{"compound": "AlLaSe2", "space_group": "Cm", "system": "pressure: 6 GPa", "method": "MS2", "remark": "doubtful", "computed E_gap [eV]": 0.43}